initially bare Cu(111), then modified (added N: 9.1 per nm²), recoil ejection of N from the surface, kick along the outward normal to the N atom, which has 3 N-Cu bonds to the surface and is outermost, 0.66 nm² cell at 0 K, one trajectory after a recoil of 5.748 eV; r²SCAN molecular dynamics; peak retarding force on the recoiling nitrogen atom: 4.72 eV/Å; nitrogen height increase Δh at peak force: 0.62 Å; ejection angle from the surface normal as the N clears the surface: 18 degrees; E_kin,∥(N) on clearing the surface: 0.02 eV; kinetic energy in the slab upon escape of the nitrogen atom: 0.48 eV; maximum atomic displacement in the slab as the N atom clears the surface: 0.47 Å